DFT results

crystal & symmetry & method & width of hyperbolic range [eV] & mean interband ε2 from 800 to 2500 nm \\
\hline
tetragonal Y2AgZn4Al3 & P-4m2, #115 & r2SCAN & 0.00 & 29 \\
tetragonal MnAu3Zn4 & I4/mmm, #139 & r2SCAN & 0.00 & 22 \\
orthorhombic Ca4RhCu3 & Pmm2, #25 & r2SCAN & 0.00 & 29 \\
tetragonal TiNi6Zn & P4/mmm, #123 & r2SCAN & 0.00 & 48 \\
orthorhombic La3Au8Sn3 & Immm, #71 & r2SCAN & 0.00 & 54 \\
monoclinic LaNi3Zn9 & C2/m, #12 & r2SCAN & 0.00 & 49 \\
tetragonal LaY3Pd12 & P4/mmm, #123 & r2SCAN & 0.00 & 3.8 \\
orthorhombic Sr2NiRuIn4 & Amm2, #38 & r2SCAN & 0.00 & 33 \\
orthorhombic LaAu2Zn4 & Cmmm, #65 & r2SCAN & 0.00 & 34 \\
Sr2Pb3 & P4/mbm & r2SCAN & 0.00 & 22 \\
tetragonal Ni7AsP2 & I4/mmm, #139 & r2SCAN & 0.04 & 43 \\
tetragonal Sr2RhZn3Ga4 & P-4m2, #115 & r2SCAN & 0.00 & 40 \\
orthorhombic Nb14IrGa & Cmmm, #65 & r2SCAN & 0.00 & 65 \\
hexagonal MgPtGa & P6_3/mmc, #194 & r2SCAN & 0.00 & 37 \\
Y2CoRhAl4 & Amm2 & r2SCAN & 0.00 & 31 \\
tetragonal SrRh2Ga2 & P4/nmm, #129 & r2SCAN & 0.00 & 41 \\
tetragonal YAg6Ga2 & P4/mmm, #123 & r2SCAN & 0.00 & 46 \\
Sr2Rh3PdSb4 & P-4m2 & r2SCAN & 0.00 & 33 \\
Sr2Ni5B4 & C2/m & r2SCAN & 0.00 & 28 \\
tetragonal Sc2Mg2AgAu2Zn & P-4m2, #115 & r2SCAN & 0.00 & 35 \\
ZrPd3Zn2 & P-3m1 & r2SCAN & 0.00 & 37 \\
tetragonal ScNiAs2 & P4/nmm, #129 & r2SCAN & 0.00 & 49 \\
rhombohedral Sr6Mg7 & R-3m, #166 & r2SCAN & 0.00 & 31 \\
orthorhombic Ba2Pt3Zn5 & Ibam, #72 & r2SCAN & 0.00 & 36 \\
La4NiIr2 & C2/m & r2SCAN & 0.00 & 30 \\
La4IrAu & P21/m & r2SCAN & 0.00 & 45 \\
trigonal YMgAu2Al2 & P-3m1, #164 & r2SCAN & 0.00 & 29 \\
monoclinic BaCaNi & P2_1/m, #11 & r²SCAN+rVV10 & 0.00 & 26 \\
monoclinic La5Pd2Au5 & C2/m, #12 & r2SCAN & 0.00 & 38 \\
Ca3YIn4 & P4/mmm & r2SCAN & 0.00 & 23 \\
tetragonal La2Pd4CuSi3 & P-4m2, #115 & r2SCAN & 0.00 & 32 \\
tetragonal MoCo8 & I4/mmm, #139 & r2SCAN & 0.00 & 51 \\